Simulation summary

Compound  Space group  Case  Method  Result
MoTiAl2  P4/mmm, tetragonal  -  MS2  near-Fermi-level density of states (DOS, window half-width ≈ 0.2 eV) 0.582 states/eV per atom; Fermi velocity averaged over the Fermi surface 4.054 10⁵ m/s
PdZn3  P63/mmc, hexagonal  -  HSE12s  near-Fermi-level density of states (DOS, window half-width ≈ 0.2 eV) 0.279 states/eV per atom
IrPtCu2  P4mm, tetragonal  -  vdW-DF3-opt1  near-Fermi-level density of states (DOS, window half-width ≈ 0.2 eV) 1.008 states/eV per atom; Fermi velocity averaged over the Fermi surface 3.176 10⁵ m/s
WIr2Cu  I4/mmm, tetragonal  -  BEEF-vdW  near-Fermi-level density of states (DOS, window half-width ≈ 0.2 eV) 0.445 states/eV per atom; Fermi velocity averaged over the Fermi surface 5.760 10⁵ m/s
CaAuZn2Si  I4mm  -2.4% uniaxial strain along [100]  r2SCAN+SOC  near-Fermi-level density of states (DOS, window half-width ≈ 0.2 eV) 0.305 states/eV per atom; E_strain 4.085 meV atom⁻¹; σ_uniaxial (tensile > 0) -2.728 GPa
SnGe  F-43m, cubic  at 0.5 GPa  HSE06  near-Fermi-level density of states (DOS, window half-width ≈ 0.2 eV) 0.005 states/eV per atom
ScPdCdZn  F-43m, cubic  -  LAK  near-Fermi-level density of states (DOS, window half-width ≈ 0.2 eV) 0.565 states/eV per atom; Fermi velocity averaged over the Fermi surface 5.619 10⁵ m/s
HfPdCuGa  F-43m  -  LDA  near-Fermi-level density of states (DOS, window half-width ≈ 0.2 eV) 0.368 states/eV per atom; Fermi velocity averaged over the Fermi surface 5.190 10⁵ m/s
La2Sc3P4As  Imm2, orthorhombic  (010) in-plane biaxial strain of +2.4%  HSE06  near-Fermi-level density of states (DOS, window half-width ≈ 0.2 eV) 0.048 states/eV per atom; E_strain 15.72 meV atom⁻¹; average in-plane normal stress (+ tensile, − compressive) 4.357 GPa
TiPtAuAg  I-4m2, tetragonal  -  WC  near-Fermi-level density of states (DOS, window half-width ≈ 0.2 eV) 1.028 states/eV per atom; Fermi velocity averaged over the Fermi surface 1.537 10⁵ m/s
AgGeSiP3  Cm, monoclinic  -  r2SCAN+rVV10  near-Fermi-level density of states (DOS, window half-width ≈ 0.2 eV) 0.055 states/eV per atom
NbCdI4  C2/m  -  HISS+SOC  near-Fermi-level density of states (DOS, window half-width ≈ 0.2 eV) 0.258 states/eV per atom
HfZrCoNi  Amm2, orthorhombic  (001) in-plane biaxial strain of +1%  r2SCAN+rVV10  near-Fermi-level density of states (DOS, window half-width ≈ 0.2 eV) 0.787 states/eV per atom; Fermi velocity averaged over the Fermi surface 3.043 10⁵ m/s; E_strain 1.333 meV atom⁻¹; average in-plane normal stress (+ tensile, − compressive) 1.262 GPa
Sc2AsSe  P4/mmm, tetragonal  -  WC  near-Fermi-level density of states (DOS, window half-width ≈ 0.2 eV) 0.411 states/eV per atom; Fermi velocity averaged over the Fermi surface 6.019 10⁵ m/s
TaRh  P21/m, monoclinic  -  PBEsol  near-Fermi-level density of states (DOS, window half-width ≈ 0.2 eV) 0.665 states/eV per atom; Fermi velocity averaged over the Fermi surface 4.721 10⁵ m/s; polycrystalline shear modulus in the Voigt-Reuss-Hill approximation 84.94 GPa; Young's modulus (Voigt–Reuss–Hill average) 228.9 GPa; directionally averaged bare plasma frequency 5.457 eV; product of resistivity and electron mean free path, averaged over directions 9.215 10⁻¹⁶ Ω m²
VRhSb  F-43m, cubic  at 2.5 GPa  PBEsol  near-Fermi-level density of states (DOS, window half-width ≈ 0.2 eV) 0.888 states/eV per atom; Fermi velocity averaged over the Fermi surface 1.715 10⁵ m/s; spin polarization near the Fermi level 99.36 %; max. atomic spin moment ms 1.088 Bohr magnetons
NiCuAl  Imm2, orthorhombic  with the lattice vectors of PtCuAl  r2SCAN+rVV10  near-Fermi-level density of states (DOS, window half-width ≈ 0.2 eV) 0.465 states/eV per atom; Fermi velocity averaged over the Fermi surface 6.369 10⁵ m/s; directionally averaged bare plasma frequency 6.550 eV; product of resistivity and electron mean free path, averaged over directions 8.696 10⁻¹⁶ Ω m²
CaZn2Al2  P4/mmm, tetragonal  -  LDA  near-Fermi-level density of states (DOS, window half-width ≈ 0.2 eV) 0.285 states/eV per atom
Si2GeC  Cm  -  PBEsol  near-Fermi-level density of states (DOS, window half-width ≈ 0.2 eV) 0.314 states/eV per atom; Fermi velocity averaged over the Fermi surface 8.034 10⁵ m/s; directionally averaged bare plasma frequency 7.096 eV
Hf2Cu3Ga  R-3m, rhombohedral  -  OFR2  near-Fermi-level density of states (DOS, window half-width ≈ 0.2 eV) 0.843 states/eV per atom; spin polarization near the Fermi level 40.38 %; max. atomic spin moment ms 0.597 Bohr magnetons
NbNiCuAl  F-43m  -  r²SCAN  near-Fermi-level density of states (DOS, window half-width ≈ 0.2 eV) 0.531 states/eV per atom; Fermi velocity averaged over the Fermi surface 3.951 10⁵ m/s
CaLiScIn  F-43m  on the lattice of CaMgScIn  r²SCAN  near-Fermi-level density of states (DOS, window half-width ≈ 0.2 eV) 0.644 states/eV per atom; Fermi velocity averaged over the Fermi surface 3.405 10⁵ m/s
SrCaZnGa  Amm2, orthorhombic  -  AM05  near-Fermi-level density of states (DOS, window half-width ≈ 0.2 eV) 0.747 states/eV per atom; Fermi velocity averaged over the Fermi surface 3.744 10⁵ m/s
TaV2C2  R-3m, rhombohedral  -  AM05  near-Fermi-level density of states (DOS, window half-width ≈ 0.2 eV) 0.523 states/eV per atom